{"compound": "amorphous Si3N4 film surface with NH2 and NH site densities of 4.3 and 4.3 nm⁻², respectively", "system": "reaction N-H* + HfI4 → N-HfI3* + HI at a full inhibitor layer of acetic acid (bound by AcOH + NH2* → C2H3O2* + NH3; 4.3 per nm²), less one molecule per cell,, 1.16 nm² slab cell, gas phase at 10 Pa", "method": "transition-state theory on HSE06-D3(BJ)//r²SCAN+rVV10", "remark": "not checked against measurements; its edge-sharing tetrahedra may be unusually reactive; one patch of a glass that a learned potential made; the slab has a lower form; with estimated vibrations", "log10 of the net turnover frequency in s⁻¹ at 150 °C, neglecting competing reactions": -7.7, "log10 of the net turnover frequency in s⁻¹ at 250 °C, neglecting competing reactions": -3.7, "log10 of the net turnover frequency in s⁻¹ at 350 °C, neglecting competing reactions": -1.0}
{"compound": "an isolated pair of neutral B and Ti atoms", "system": "lowest electronic state found, classical scattering by the repulsive part of the potential, by centre-of-mass energy", "method": "scalar-relativistic CCSD(T)", "remark": "not checked against measurements; less sure, as one determinant describes the pair poorly", "diffusion cross section at 100 eV [Å²]": 1.85, "diffusion cross section at 300 eV [Å²]": 1.02, "diffusion cross section at 1000 eV [Å²]": 0.419, "diffusion cross section at 3000 eV [Å²]": 0.163}